Computed values

4H-SiC in P6<sub>3</sub>mc, pair made of As substituting for Si and Mg substituting for Si, 4H, q = 0, S = 1/2, Si(k)–Si(k) sites, approx. C1 symmetry
functional: HSE06
net spin on all the As atoms: 0.00 electrons
net spin on all the C atoms: 0.91 electrons
net spin on all the Mg atoms: 0.06 electrons
net spin on all the Si atoms: 0.03 electrons

zinc-blende GaAs in F-43m, pair made of Si substituting for As and the As vacancy, charge state +1, total spin 1/2, point group approx. Cs
functional: r2SCAN on HSE06 geometries
remark: this charge is never the stable one
net spin on all the As atoms: 0.25 electrons
net spin on all the Ga atoms: 0.74 electrons
net spin on all the Si atoms: 0.00 electrons